Calculated properties

Q: What does r²SCAN give for SrLaTa2O3N3 (No. 1)?
A: The average QTAIM charge of Sr is 1.58 e, the average QTAIM charge of La is 2.06 e, the average QTAIM charge of Ta is 2.75 e, the average QTAIM charge of O is -1.37 e and the average QTAIM charge of N is -1.67 e.

Q: What does r2SCAN+U give for Fe2Si2O7 (P21/c)?
A: The average QTAIM charge of Fe is 1.93 e, the average QTAIM charge of Si is 3.33 e and the average QTAIM charge of O is -1.50 e.